Relaxed structures from a DFT study of SiH2(NEt2)2 adsorbed on Ge(100)-(2×1), with one OH and one H on each dimer, and every OH on the same side of the row

They can include metastable forms and reference structures, such as a clean host or a free molecule. Learned potentials proposed many of the starting structures, and made any amorphous part.

A slab (C8Ge112H70N2O8Si), relaxed in r2SCAN+rVV10 with the first 64 atoms held:
201
Lattice="15.9997 0 0 0 15.9997 0 0 0 35" pbc="T T F"
H 0.801 2 5.005
H 3.195 2 5
H 4.801 2.001 5.005
H 7.194 2.001 5
H 8.801 2 5.005
H 11.194 2 5
H 12.801 2.001 5.005
H 15.194 2.001 5
H 0.803 6 5.005
H 3.202 6 5.012
H 4.803 6 5.005
H 7.202 6 5.012
H 8.803 6 5.005
H 11.202 6 5.012
H 12.803 6 5.005
H 15.202 6 5.012
H 0.801 9.999 5.005
H 3.195 9.999 5
H 4.801 10 5.005
H 7.194 10 5
H 8.801 9.999 5.005
H 11.194 9.999 5
H 12.801 10 5.005
H 15.194 10 5
H 0.803 14 5.005
H 3.202 13.999 5.012
H 4.803 14 5.005
H 7.202 13.999 5.012
H 8.803 14 5.005
H 11.202 13.999 5.012
H 12.803 14 5.005
H 15.202 13.999 5.012
Ge 2 2 5.94
Ge 6 2 5.94
Ge 10 2 5.94
Ge 14 2 5.94
Ge 2 6 5.94
Ge 6 6 5.94
Ge 10 6 5.94
Ge 14 6 5.94
Ge 2 10 5.94
Ge 6 10 5.94
Ge 10 10 5.94
Ge 14 10 5.94
Ge 2 14 5.94
Ge 6 14 5.94
Ge 10 14 5.94
Ge 14 14 5.94
Ge 2 0 7.354
Ge 6 0 7.354
Ge 10 0 7.354
Ge 14 0 7.354
Ge 2 4 7.354
Ge 6 4 7.354
Ge 10 4 7.354
Ge 14 4 7.354
Ge 2 8 7.354
Ge 6 8 7.354
Ge 10 8 7.354
Ge 14 8 7.354
Ge 2 12 7.354
Ge 6 12 7.354
Ge 10 12 7.354
Ge 14 12 7.354
Ge 4.004 0.03 8.764
Ge 7.997 0.029 8.764
Ge 12.002 0.029 8.76
Ge 15.997 0.028 8.76
Ge 4.008 3.971 8.763
Ge 7.992 3.974 8.764
Ge 12.006 3.974 8.76
Ge 15.993 3.974 8.758
Ge -0.001 8.031 8.763
Ge 4.002 8.032 8.763
Ge 7.997 8.032 8.765
Ge 12.002 8.03 8.761
Ge 4.012 11.976 8.765
Ge 7.988 11.974 8.766
Ge 12.01 11.966 8.757
Ge 15.991 11.967 8.759
Ge 4.012 6.002 10.094
Ge 7.993 6.003 10.1
Ge 12.009 6.002 10.094
Ge 15.994 6.001 10.093
Ge 4.036 14.005 10.105
Ge 7.975 14.002 10.103
Ge 12.024 13.994 10.084
Ge 15.98 13.995 10.088
Ge 12.007 2.003 10.246
Ge 15.985 2.003 10.243
Ge 4.017 2 10.256
Ge 7.985 2.001 10.255
Ge 4.006 10.004 10.255
Ge 7.988 10.003 10.259
Ge 12.004 9.999 10.252
Ge 15.994 10 10.255
Ge 2.003 5.974 11.443
Ge 2.003 13.946 11.406
Ge 10.007 13.945 11.405
Ge 6 6.01 11.487
Ge 10.005 5.977 11.451
Ge 14.003 6.005 11.479
Ge 6.008 14.047 11.544
Ge 14.001 14.018 11.501
Ge 1.995 2.013 11.67
Ge 9.998 2.004 11.678
Ge 13.997 1.999 11.726
Ge 2.001 10 11.702
Ge 5.993 10.015 11.736
Ge 9.999 9.999 11.699
Ge 13.997 10.006 11.723
Ge 6.003 1.991 11.753
Ge 1.996 15.875 12.873
Ge 10.012 15.863 12.88
Ge 2 4.091 13.008
Ge 5.998 4.107 13.028
Ge 10.004 4.089 13.012
Ge 13.997 4.105 13.023
Ge 2.007 7.882 12.969
Ge 10.006 7.889 12.975
Ge 14 7.906 13.041
Ge 2.008 12.097 13.015
Ge 10.004 12.092 13.009
Ge 13.992 12.109 13.032
Ge 5.993 7.912 13.054
Ge 5.996 12.119 13.054
Ge 13.987 15.921 13.086
Ge 6.014 15.938 13.171
Ge 0.035 7.229 14.244
Ge 8.033 7.235 14.247
Ge 0.069 15.234 14.211
Ge 0.004 4.717 14.277
Ge 3.991 4.71 14.283
Ge 8.008 4.729 14.27
Ge 11.994 4.719 14.285
Ge 3.975 7.226 14.27
Ge 11.985 7.233 14.26
Ge 0.007 12.724 14.274
Ge 8.017 12.719 14.294
Ge 11.988 12.735 14.286
Ge 3.985 12.752 14.303
Ge 8.13 15.227 14.28
Ge 11.933 15.247 14.256
Ge 3.899 15.271 14.266
H 0.017 4.206 15.728
H 3.968 4.167 15.717
H 8.034 4.245 15.726
H 11.989 4.201 15.732
H 0.027 12.235 15.733
H 3.957 12.229 15.75
H 8.051 12.195 15.74
H 11.973 12.208 15.73
O 0.487 15.929 15.838
H 6.08 1.556 15.879
O 0.288 7.916 15.895
O 3.971 7.903 15.937
O 8.271 7.893 15.911
O 12.029 7.914 15.924
O 8.752 15.833 15.851
O 11.762 15.923 15.904
O 3.566 15.964 15.897
H 2.603 0.004 16.022
H 10.809 15.986 16.092
H 3.064 7.998 16.253
H 11.137 7.971 16.288
H 15.483 7.885 16.424
H 7.479 7.783 16.451
H 15.802 15.781 16.498
H 5.675 15.267 16.608
H 8.105 15.93 16.598
H 6.094 5.477 16.861
Si 6.645 1.867 17.222
H 7.984 2.496 17.166
H 6.746 14.23 17.538
H 3.97 1.912 17.601
C 6.098 15.113 17.602
N 6.922 0.288 17.907
H 3.666 3.607 17.903
C 5.762 5.498 17.903
H 4.678 5.617 17.9
N 5.678 3.001 18.057
H 4.396 13.969 18.247
C 4.254 2.748 18.251
H 6.184 6.383 18.387
H 9.271 15.027 18.539
C 6.208 4.233 18.629
H 7.299 4.173 18.604
C 4.963 14.842 18.577
H 4.277 15.688 18.615
C 7.614 0.257 19.203
H 8.189 1.184 19.285
H 8.013 14.123 19.392
C 8.554 15.07 19.361
H 5.332 14.64 19.585
C 3.878 2.428 19.694
H 5.931 4.305 19.689
H 2.818 2.175 19.764
H 6.891 0.273 20.03
H 4.459 1.581 20.064
H 9.109 15.16 20.296
H 4.059 3.276 20.355

A slab (C8Ge112H70N2O8Si), relaxed in r2SCAN+rVV10 with the first 64 atoms held:
201
Lattice="15.9997 0 0 0 15.9997 0 0 0 35" pbc="T T F"
H 0.801 2 5.005
H 3.195 2 5
H 4.801 2.001 5.005
H 7.194 2.001 5
H 8.801 2 5.005
H 11.194 2 5
H 12.801 2.001 5.005
H 15.194 2.001 5
H 0.803 6 5.005
H 3.202 6 5.012
H 4.803 6 5.005
H 7.202 6 5.012
H 8.803 6 5.005
H 11.202 6 5.012
H 12.803 6 5.005
H 15.202 6 5.012
H 0.801 9.999 5.005
H 3.195 9.999 5
H 4.801 10 5.005
H 7.194 10 5
H 8.801 9.999 5.005
H 11.194 9.999 5
H 12.801 10 5.005
H 15.194 10 5
H 0.803 14 5.005
H 3.202 13.999 5.012
H 4.803 14 5.005
H 7.202 13.999 5.012
H 8.803 14 5.005
H 11.202 13.999 5.012
H 12.803 14 5.005
H 15.202 13.999 5.012
Ge 2 2 5.94
Ge 6 2 5.94
Ge 10 2 5.94
Ge 14 2 5.94
Ge 2 6 5.94
Ge 6 6 5.94
Ge 10 6 5.94
Ge 14 6 5.94
Ge 2 10 5.94
Ge 6 10 5.94
Ge 10 10 5.94
Ge 14 10 5.94
Ge 2 14 5.94
Ge 6 14 5.94
Ge 10 14 5.94
Ge 14 14 5.94
Ge 2 0 7.354
Ge 6 0 7.354
Ge 10 0 7.354
Ge 14 0 7.354
Ge 2 4 7.354
Ge 6 4 7.354
Ge 10 4 7.354
Ge 14 4 7.354
Ge 2 8 7.354
Ge 6 8 7.354
Ge 10 8 7.354
Ge 14 8 7.354
Ge 2 12 7.354
Ge 6 12 7.354
Ge 10 12 7.354
Ge 14 12 7.354
Ge 0.003 0.031 8.765
Ge 3.997 0.03 8.766
Ge 8.001 0.031 8.762
Ge 11.998 0.03 8.761
Ge 0.004 3.969 8.763
Ge 3.996 3.969 8.764
Ge 8.002 3.972 8.762
Ge 11.997 3.973 8.761
Ge 0 8.031 8.761
Ge 4 8.028 8.763
Ge 8 8.027 8.761
Ge 12 8.029 8.76
Ge 0.009 11.978 8.764
Ge 3.99 11.974 8.763
Ge 8.008 11.968 8.757
Ge 11.992 11.968 8.758
Ge 0 6.001 10.091
Ge 4.008 5.997 10.097
Ge 8 5.999 10.097
Ge 12.008 6.002 10.094
Ge 0.034 14.006 10.106
Ge 3.973 14.002 10.102
Ge 8.021 13.996 10.087
Ge 11.978 13.997 10.087
Ge 11.989 2.002 10.249
Ge -0.001 10.003 10.249
Ge 3.995 10.001 10.25
Ge 8.001 9.998 10.247
Ge 11.997 9.999 10.249
Ge 0.014 1.999 10.26
Ge 3.986 1.999 10.261
Ge 8.001 2.002 10.254
Ge 6.002 13.95 11.407
Ge 13.999 13.951 11.407
Ge 2.001 5.993 11.453
Ge 6.005 5.979 11.478
Ge 10.006 5.997 11.457
Ge 14.006 5.986 11.471
Ge 2.007 14.04 11.545
Ge 9.999 14.017 11.502
Ge 5.995 2.006 11.698
Ge 9.996 1.994 11.726
Ge 13.997 2.014 11.684
Ge 1.994 10.017 11.708
Ge 6 9.993 11.698
Ge 9.999 10.008 11.708
Ge 13.997 9.992 11.704
Ge 2.001 1.987 11.756
Ge 5.994 15.859 12.897
Ge 13.997 15.871 12.886
Ge 2.002 4.111 13.017
Ge 5.998 4.09 13.048
Ge 10.006 4.106 13.008
Ge 14.003 4.094 13.03
Ge 1.998 7.904 12.984
Ge 6.002 7.9 13.007
Ge 10.004 7.901 13
Ge 14.004 7.895 13.014
Ge 1.998 12.104 13.045
Ge 6.001 12.088 12.997
Ge 9.993 12.102 13.027
Ge 14.002 12.092 13.002
Ge 9.986 15.917 13.092
Ge 2.004 15.929 13.176
Ge 0.02 7.236 14.249
Ge 8.011 7.241 14.249
Ge 3.996 7.252 14.239
Ge 7.927 15.228 14.25
Ge 12.067 15.224 14.219
Ge 0.006 4.723 14.289
Ge 3.989 4.746 14.286
Ge 8.016 4.731 14.28
Ge 11.998 4.722 14.283
Ge 12.005 7.236 14.254
Ge 4.017 12.7 14.288
Ge 7.986 12.719 14.277
Ge 12.007 12.715 14.271
Ge 15.982 12.72 14.29
Ge 4.108 15.212 14.297
Ge 15.899 15.233 14.272
H 0.015 4.212 15.739
H 8.072 4.241 15.736
H 11.989 4.207 15.731
H 3.945 4.287 15.748
H 4.058 12.16 15.727
H 7.967 12.195 15.722
H 12.029 12.219 15.727
H 15.947 12.187 15.731
O 12.483 15.914 15.847
O 0.201 7.933 15.902
O 4.089 7.939 15.903
O 8.161 7.916 15.914
O 12.126 7.923 15.913
O 4.709 15.801 15.878
O 7.741 15.878 15.912
O 15.588 15.88 15.919
H 6.787 15.888 16.105
H 14.629 15.965 16.05
H 2.704 2.177 16.316
H 3.211 7.999 16.296
H 11.262 7.95 16.341
H 7.306 7.942 16.358
H 15.362 7.938 16.377
H 5.542 1.909 16.515
H 11.81 15.741 16.513
H 6.045 3.584 16.562
H 4.09 15.936 16.653
H 2.573 14.105 16.849
H 1.392 0.309 17.185
C 5.792 2.726 17.199
H 7.816 2.018 17.364
H 0.969 13.964 17.584
Si 3.142 2.191 17.74
H 4.497 5.785 17.7
C 1.983 14.334 17.743
C 7.014 2.347 18.025
N 4.603 3.029 17.994
H 6.187 5.345 17.966
C 1.935 15.83 18.005
N 3.252 0.48 18.125
C 5.205 5.412 18.442
H 5.834 15.414 18.353
H 2.116 2.874 18.576
H 7.381 3.189 18.615
H 2.418 13.784 18.579
H 4.663 14.128 18.614
H 6.787 1.527 18.71
H 1.344 0.018 18.914
C 4.76 4.069 19.007
C 5.086 15.034 19.049
H 5.28 6.15 19.244
C 4.015 0.083 19.322
H 3.801 4.189 19.514
H 4.498 0.972 19.742
H 5.476 3.742 19.773
H 5.594 14.764 19.978
H 3.314 15.717 20.084

A slab (C8Ge112H70N2O8Si), relaxed in r2SCAN+rVV10 with the first 64 atoms held:
201
Lattice="15.9997 0 0 0 15.9997 0 0 0 35" pbc="T T F"
H 0.801 2 5.005
H 3.195 2 5
H 4.801 2.001 5.005
H 7.194 2.001 5
H 8.801 2 5.005
H 11.194 2 5
H 12.801 2.001 5.005
H 15.194 2.001 5
H 0.803 6 5.005
H 3.202 6 5.012
H 4.803 6 5.005
H 7.202 6 5.012
H 8.803 6 5.005
H 11.202 6 5.012
H 12.803 6 5.005
H 15.202 6 5.012
H 0.801 9.999 5.005
H 3.195 9.999 5
H 4.801 10 5.005
H 7.194 10 5
H 8.801 9.999 5.005
H 11.194 9.999 5
H 12.801 10 5.005
H 15.194 10 5
H 0.803 14 5.005
H 3.202 13.999 5.012
H 4.803 14 5.005
H 7.202 13.999 5.012
H 8.803 14 5.005
H 11.202 13.999 5.012
H 12.803 14 5.005
H 15.202 13.999 5.012
Ge 2 2 5.94
Ge 6 2 5.94
Ge 10 2 5.94
Ge 14 2 5.94
Ge 2 6 5.94
Ge 6 6 5.94
Ge 10 6 5.94
Ge 14 6 5.94
Ge 2 10 5.94
Ge 6 10 5.94
Ge 10 10 5.94
Ge 14 10 5.94
Ge 2 14 5.94
Ge 6 14 5.94
Ge 10 14 5.94
Ge 14 14 5.94
Ge 2 0 7.354
Ge 6 0 7.354
Ge 10 0 7.354
Ge 14 0 7.354
Ge 2 4 7.354
Ge 6 4 7.354
Ge 10 4 7.354
Ge 14 4 7.354
Ge 2 8 7.354
Ge 6 8 7.354
Ge 10 8 7.354
Ge 14 8 7.354
Ge 2 12 7.354
Ge 6 12 7.354
Ge 10 12 7.354
Ge 14 12 7.354
Ge 0.002 0.03 8.762
Ge 3.998 0.03 8.762
Ge 8.003 0.03 8.764
Ge 11.997 0.031 8.764
Ge 0.005 3.974 8.76
Ge 3.996 3.972 8.76
Ge 8.006 3.972 8.763
Ge 11.995 3.971 8.763
Ge 0.001 8.03 8.763
Ge 3.999 8.026 8.762
Ge 8.001 8.031 8.764
Ge 12 8.032 8.761
Ge 0.009 11.968 8.759
Ge 3.99 11.967 8.757
Ge 8.01 11.974 8.763
Ge 11.99 11.976 8.763
Ge 0.008 6.001 10.096
Ge 4.005 5.998 10.098
Ge 8.008 6 10.096
Ge 12.006 6.003 10.093
Ge 0.02 13.996 10.087
Ge 3.974 13.995 10.087
Ge 8.031 14.002 10.102
Ge 11.973 14.004 10.101
Ge 0.007 2.004 10.249
Ge 3.991 9.997 10.249
Ge 3.988 2.003 10.25
Ge 8.013 2.001 10.255
Ge 11.984 2 10.257
Ge -0.001 10.001 10.255
Ge 8.005 10.003 10.254
Ge 11.997 10.003 10.251
Ge 5.996 13.944 11.402
Ge 14.001 13.95 11.409
Ge 2.007 5.997 11.471
Ge 6.008 5.975 11.466
Ge 10.01 6.003 11.466
Ge 14.007 5.983 11.462
Ge 1.996 14.019 11.505
Ge 10.003 14.042 11.537
Ge 1.997 1.997 11.73
Ge 5.999 2.014 11.682
Ge 13.998 2.01 11.682
Ge 1.997 10.007 11.718
Ge 5.995 9.99 11.695
Ge 10.004 10.017 11.719
Ge 13.996 10.002 11.709
Ge 9.996 1.989 11.751
Ge 5.99 15.868 12.877
Ge 13.999 15.869 12.882
Ge 2.002 4.104 13.023
Ge 6.01 4.09 13.036
Ge 10.008 4.11 13.016
Ge 14.003 4.093 13.021
Ge 2.004 7.901 13.02
Ge 6.005 7.89 12.992
Ge 10.008 7.91 13.013
Ge 14.005 7.894 12.995
Ge 1.987 12.107 13.033
Ge 5.998 12.084 12.998
Ge 10.012 12.113 13.044
Ge 13.995 12.101 13.016
Ge 1.979 15.92 13.095
Ge 9.988 15.93 13.162
Ge 8.006 7.244 14.248
Ge 12.018 7.237 14.25
Ge 4.063 15.223 14.213
Ge 0 4.721 14.286
Ge 4.003 4.719 14.288
Ge 8.017 4.737 14.281
Ge 12.005 4.727 14.282
Ge 0.003 7.234 14.256
Ge 4.02 7.233 14.253
Ge 4.006 12.714 14.271
Ge 7.987 12.705 14.273
Ge 12.015 12.747 14.306
Ge 15.984 12.736 14.289
Ge 7.884 15.206 14.258
Ge 15.918 15.249 14.261
Ge 12.102 15.268 14.279
H 0 4.207 15.735
H 4.003 4.21 15.74
H 12.01 4.225 15.733
H 8.063 4.254 15.735
H 4.031 12.225 15.729
H 7.955 12.202 15.726
H 12.042 12.206 15.747
H 15.97 12.21 15.733
H 9.649 1.521 15.832
O 4.497 15.907 15.843
O 12.649 15.971 15.833
O 0.115 7.923 15.915
O 4.198 7.922 15.909
O 8.108 7.92 15.915
O 12.184 7.921 15.91
O 7.521 15.761 15.934
O 15.733 15.924 15.91
H 6.555 15.83 16.035
H 14.782 0.033 16.081
H 7.234 7.971 16.319
H 15.247 7.957 16.335
H 3.357 7.931 16.378
H 11.338 7.926 16.372
H 11.952 0.108 16.534
H 3.843 15.708 16.522
H 7.263 2.082 16.57
H 9.573 15.055 16.635
Si 10.012 1.773 17.248
H 11.142 2.723 17.408
H 10.904 14.231 17.433
C 7.287 2.44 17.601
H 6.875 3.458 17.587
C 10.116 14.98 17.578
N 10.744 0.288 17.823
N 8.678 2.498 18.037
H 5.358 1.627 18.123
H 9.827 5.018 18.062
H 8.085 5.19 18.28
H 8.653 13.6 18.341
H 13.277 15.362 18.349
H 6.703 0.509 18.38
C 6.395 1.552 18.459
C 9.158 14.513 18.662
C 9.006 4.861 18.765
H 8.399 15.271 18.855
C 11.504 0.373 19.082
H 11.954 1.37 19.117
C 8.932 3.392 19.167
C 12.602 15.327 19.206
H 12.199 14.316 19.28
H 6.429 1.842 19.511
H 9.872 3.102 19.646
H 9.17 5.497 19.637
H 9.675 14.297 19.599
H 10.831 0.302 19.947
H 8.155 3.247 19.927
H 13.185 15.514 20.109

A slab (C8Ge112H70N2O8Si), relaxed in r2SCAN+rVV10 with the first 64 atoms held:
201
Lattice="15.9997 0 0 0 15.9997 0 0 0 35" pbc="T T F"
H 0.801 2 5.005
H 3.195 2 5
H 4.801 2.001 5.005
H 7.194 2.001 5
H 8.801 2 5.005
H 11.194 2 5
H 12.801 2.001 5.005
H 15.194 2.001 5
H 0.803 6 5.005
H 3.202 6 5.012
H 4.803 6 5.005
H 7.202 6 5.012
H 8.803 6 5.005
H 11.202 6 5.012
H 12.803 6 5.005
H 15.202 6 5.012
H 0.801 9.999 5.005
H 3.195 9.999 5
H 4.801 10 5.005
H 7.194 10 5
H 8.801 9.999 5.005
H 11.194 9.999 5
H 12.801 10 5.005
H 15.194 10 5
H 0.803 14 5.005
H 3.202 13.999 5.012
H 4.803 14 5.005
H 7.202 13.999 5.012
H 8.803 14 5.005
H 11.202 13.999 5.012
H 12.803 14 5.005
H 15.202 13.999 5.012
Ge 2 2 5.94
Ge 6 2 5.94
Ge 10 2 5.94
Ge 14 2 5.94
Ge 2 6 5.94
Ge 6 6 5.94
Ge 10 6 5.94
Ge 14 6 5.94
Ge 2 10 5.94
Ge 6 10 5.94
Ge 10 10 5.94
Ge 14 10 5.94
Ge 2 14 5.94
Ge 6 14 5.94
Ge 10 14 5.94
Ge 14 14 5.94
Ge 2 0 7.354
Ge 6 0 7.354
Ge 10 0 7.354
Ge 14 0 7.354
Ge 2 4 7.354
Ge 6 4 7.354
Ge 10 4 7.354
Ge 14 4 7.354
Ge 2 8 7.354
Ge 6 8 7.354
Ge 10 8 7.354
Ge 14 8 7.354
Ge 2 12 7.354
Ge 6 12 7.354
Ge 10 12 7.354
Ge 14 12 7.354
Ge 0.002 0.032 8.763
Ge 3.997 0.031 8.764
Ge 8.003 0.03 8.761
Ge 11.998 0.03 8.763
Ge 0.008 3.972 8.762
Ge 3.993 3.975 8.764
Ge 8.006 3.973 8.761
Ge 11.993 3.97 8.758
Ge 0.002 8.03 8.762
Ge 3.998 8.03 8.764
Ge 8.002 8.03 8.76
Ge 11.998 8.03 8.762
Ge 0.009 11.973 8.763
Ge 3.992 11.973 8.764
Ge 8.007 11.97 8.76
Ge 11.992 11.971 8.759
Ge 0.014 6 10.095
Ge 3.99 6.002 10.102
Ge 8.011 6.002 10.092
Ge 11.99 5.998 10.09
Ge 0.022 14.002 10.097
Ge 3.985 14.002 10.099
Ge 8.021 13.999 10.091
Ge 11.986 13.999 10.093
Ge 8.009 2.001 10.249
Ge 0.007 2.002 10.255
Ge 3.986 2.003 10.255
Ge 11.99 2.002 10.252
Ge 0.006 10 10.252
Ge 3.99 10.001 10.255
Ge 8.003 10 10.251
Ge 11.99 10.002 10.25
Ge 6.005 5.976 11.444
Ge 13.999 5.962 11.434
Ge 6.007 13.961 11.426
Ge 14.003 13.959 11.425
Ge 1.999 6.014 11.496
Ge 10.002 6.007 11.482
Ge 2.003 14.025 11.511
Ge 10.003 14.016 11.498
Ge 1.995 2.004 11.739
Ge 6 2.005 11.683
Ge 9.999 2.002 11.729
Ge 13.997 2.013 11.691
Ge 1.996 10 11.731
Ge 5.998 9.996 11.696
Ge 9.996 10.004 11.723
Ge 13.997 10.003 11.69
Ge 14.002 7.879 12.934
Ge 6.013 15.879 12.922
Ge 14.003 15.879 12.916
Ge 1.989 4.111 13.036
Ge 6.005 4.091 13.006
Ge 9.999 4.109 13.027
Ge 14.007 4.099 13.025
Ge 6.001 7.885 12.97
Ge 9.996 7.909 13.047
Ge 1.992 12.107 13.033
Ge 6.007 12.09 13.009
Ge 9.995 12.108 13.031
Ge 14.003 12.092 13.014
Ge 2.002 7.912 13.073
Ge 2 15.925 13.105
Ge 9.997 15.917 13.079
Ge 12.043 7.242 14.233
Ge 4.079 15.214 14.238
Ge 12.064 15.231 14.236
Ge 4.01 4.708 14.267
Ge 7.993 4.721 14.284
Ge 12.004 4.727 14.286
Ge 15.992 4.733 14.309
Ge 4.046 7.209 14.26
Ge 7.975 7.234 14.261
Ge 15.958 7.254 14.256
Ge 4.008 12.708 14.275
Ge 7.991 12.727 14.289
Ge 12.007 12.72 14.28
Ge 15.989 12.73 14.294
Ge 7.955 15.241 14.264
Ge 15.937 15.245 14.262
H 4.048 4.218 15.718
H 7.987 4.199 15.73
H 12.008 4.217 15.737
H 4.029 12.213 15.731
H 7.978 12.204 15.733
H 12.023 12.217 15.733
H 15.973 12.209 15.74
H 15.964 4.203 15.751
O 4.336 7.84 15.925
O 7.986 7.913 15.925
O 12.323 7.972 15.863
O 15.863 8.024 15.879
O 4.505 15.853 15.878
O 7.865 15.924 15.922
O 12.44 15.921 15.867
O 15.783 15.942 15.914
H 14.845 0.007 16.148
H 14.935 8.103 16.14
H 6.938 15.976 16.194
H 3.154 2.136 16.323
H 7.083 7.967 16.266
H 11.546 7.905 16.428
H 3.651 7.54 16.534
H 3.799 15.725 16.523
H 11.717 15.81 16.495
H 1.516 2.632 16.707
H 2.125 5.665 16.763
H 14.241 5.476 16.976
H 1.76 0.279 17.245
H 5.225 2.005 17.227
C 2.461 2.315 17.158
H 5.653 3.717 17.302
H 15.6 2.175 17.801
C 2.24 1.005 17.905
C 5.389 2.845 17.905
H 0.24 6.715 17.861
N 2.944 3.402 18.007
C 14.278 5.884 17.988
H 13.816 6.873 17.971
Si 2.138 4.907 18.062
H 14.187 3.144 18.201
H 3.178 0.594 18.286
H 6.244 2.599 18.539
N 0.472 4.738 18.459
C 15.713 5.987 18.486
C 15.072 2.666 18.62
H 13.669 5.249 18.633
H 1.578 1.145 18.762
C 4.163 3.13 18.765
H 2.936 5.736 19.017
H 14.743 1.893 19.32
C 15.976 3.673 19.327
H 3.995 2.286 19.446
H 4.359 3.997 19.4
H 15.703 6.395 19.509
H 0.831 3.137 19.754
H 15.441 4.123 20.174

A slab (C8Ge112H70N2O8Si), relaxed in r2SCAN+rVV10 with the first 64 atoms held:
201
Lattice="15.9997 0 0 0 15.9997 0 0 0 35" pbc="T T F"
H 0.801 2 5.005
H 3.195 2 5
H 4.801 2.001 5.005
H 7.194 2.001 5
H 8.801 2 5.005
H 11.194 2 5
H 12.801 2.001 5.005
H 15.194 2.001 5
H 0.803 6 5.005
H 3.202 6 5.012
H 4.803 6 5.005
H 7.202 6 5.012
H 8.803 6 5.005
H 11.202 6 5.012
H 12.803 6 5.005
H 15.202 6 5.012
H 0.801 9.999 5.005
H 3.195 9.999 5
H 4.801 10 5.005
H 7.194 10 5
H 8.801 9.999 5.005
H 11.194 9.999 5
H 12.801 10 5.005
H 15.194 10 5
H 0.803 14 5.005
H 3.202 13.999 5.012
H 4.803 14 5.005
H 7.202 13.999 5.012
H 8.803 14 5.005
H 11.202 13.999 5.012
H 12.803 14 5.005
H 15.202 13.999 5.012
Ge 2 2 5.94
Ge 6 2 5.94
Ge 10 2 5.94
Ge 14 2 5.94
Ge 2 6 5.94
Ge 6 6 5.94
Ge 10 6 5.94
Ge 14 6 5.94
Ge 2 10 5.94
Ge 6 10 5.94
Ge 10 10 5.94
Ge 14 10 5.94
Ge 2 14 5.94
Ge 6 14 5.94
Ge 10 14 5.94
Ge 14 14 5.94
Ge 2 0 7.354
Ge 6 0 7.354
Ge 10 0 7.354
Ge 14 0 7.354
Ge 2 4 7.354
Ge 6 4 7.354
Ge 10 4 7.354
Ge 14 4 7.354
Ge 2 8 7.354
Ge 6 8 7.354
Ge 10 8 7.354
Ge 14 8 7.354
Ge 2 12 7.354
Ge 6 12 7.354
Ge 10 12 7.354
Ge 14 12 7.354
Ge 4.002 0.03 8.761
Ge 7.998 0.032 8.766
Ge 12.001 0.032 8.762
Ge 15.998 0.03 8.759
Ge 4.008 3.972 8.762
Ge 7.995 3.973 8.767
Ge 12.004 3.971 8.763
Ge 15.994 3.976 8.757
Ge -0.001 8.026 8.763
Ge 4.002 8.027 8.765
Ge 7.997 8.031 8.766
Ge 12.002 8.035 8.761
Ge 4.007 11.963 8.755
Ge 7.995 11.98 8.768
Ge 12.005 11.978 8.763
Ge 15.992 11.96 8.753
Ge 4.018 5.998 10.1
Ge 7.987 6.002 10.102
Ge 12.014 6.005 10.089
Ge 15.996 5.999 10.099
Ge 4.02 13.99 10.077
Ge 7.991 14.009 10.11
Ge 12.008 14.006 10.1
Ge 15.981 13.988 10.073
Ge 15.988 2.006 10.242
Ge 4.019 2.002 10.254
Ge 7.989 2.001 10.263
Ge 11.996 1.999 10.257
Ge 4.006 9.999 10.254
Ge 7.987 10.006 10.256
Ge 12.003 10.007 10.252
Ge 15.993 9.996 10.252
Ge 2.008 5.967 11.447
Ge 10.008 5.985 11.437
Ge 1.998 13.936 11.394
Ge 6 5.999 11.504
Ge 14.003 6.008 11.484
Ge 5.99 14.025 11.491
Ge 10.005 13.995 11.46
Ge 14.007 14.008 11.482
Ge 1.999 2.016 11.671
Ge 6.002 2 11.75
Ge 9.994 1.996 11.711
Ge 13.997 2.008 11.717
Ge 1.999 9.993 11.697
Ge 5.994 10.008 11.734
Ge 9.996 10.016 11.695
Ge 13.998 10.002 11.722
Ge 1.99 15.868 12.857
Ge 2.009 4.089 13.023
Ge 10.005 4.104 13.002
Ge 13.995 4.107 13.027
Ge 2.011 7.878 12.966
Ge 10.01 7.899 12.955
Ge 2 12.089 13.006
Ge 5.996 12.123 13.028
Ge 9.995 12.107 13.017
Ge 13.999 12.107 13.025
Ge 9.982 15.888 13.007
Ge 14.006 15.915 13.045
Ge 5.998 4.099 13.06
Ge 5.993 7.912 13.062
Ge 14 7.909 13.05
Ge 6.001 15.908 13.083
Ge 0.041 7.229 14.244
Ge 8.047 7.245 14.235
Ge 0.07 15.235 14.204
Ge 3.914 15.238 14.201
Ge 0.005 4.716 14.279
Ge 3.993 4.711 14.315
Ge 8.019 4.745 14.268
Ge 11.991 4.728 14.283
Ge 3.974 7.227 14.279
Ge 11.975 7.242 14.258
Ge 0.008 12.725 14.274
Ge 3.984 12.731 14.286
Ge 8.002 12.747 14.289
Ge 11.994 12.724 14.283
Ge 8.013 15.241 14.302
Ge 11.996 15.237 14.261
H 0.011 4.21 15.732
H 11.979 4.209 15.73
H 8.083 4.281 15.724
H 0.027 12.233 15.731
H 3.962 12.231 15.739
H 8.011 12.205 15.728
H 11.993 12.21 15.733
H 8.099 15.774 15.738
O 5.783 1.644 15.836
H 3.961 4.193 15.759
O 0.49 15.954 15.818
O 3.647 15.994 15.838
H 4.926 1.183 15.939
O 0.311 7.916 15.892
O 3.95 7.914 15.941
O 8.331 7.908 15.891
O 11.978 7.923 15.921
O 12.134 15.907 15.93
H 2.694 0.095 15.997
H 3.039 7.997 16.25
H 11.073 7.989 16.252
H 15.521 7.863 16.441
H 11.338 15.743 16.448
H 7.587 7.721 16.475
H 15.779 15.869 16.462
H 5.87 15.18 16.626
H 8.026 2.361 16.736
H 6.2 5.532 16.735
Si 6.693 1.885 17.177
H 6.987 14.332 17.676
C 6.22 15.12 17.66
C 6.162 5.611 17.825
N 6.815 0.395 18.027
H 9.588 0.546 18.001
H 7.822 4.282 18.141
H 5.117 5.746 18.106
H 6.698 6.512 18.136
N 6.1 3.132 18.188
H 4.256 2.168 18.266
H 4.652 13.749 18.251
H 9.098 14.862 18.259
C 6.786 4.379 18.478
H 4.253 15.456 18.479
C 5.054 14.72 18.554
H 4.195 3.857 18.704
C 9.149 15.85 18.721
C 4.797 2.947 18.817
C 7.761 0.339 19.135
H 7.845 1.34 19.572
H 6.835 4.538 19.564
H 5.36 14.645 19.6
H 9.816 15.783 19.584
H 7.363 15.696 19.93
C 4.876 2.55 20.287
H 5.39 1.594 20.39
H 3.876 2.452 20.715
H 5.416 3.296 20.872
